Simulation summary

ErTaO4 (C2/c) | r2SCAN meta-GGA | ⟨V_Bader⟩(Er): 12.0 Å³ | ⟨V_Bader⟩(Ta): 9.5 Å³ | ⟨V_Bader⟩(O): 12.6 Å³
TaV3Te8 (No. 187) | r2SCAN+rVV10 | tellurium 5p occupation number per atom: 4.3 | occupied Te 5p band center relative to the Fermi level: -2.88 eV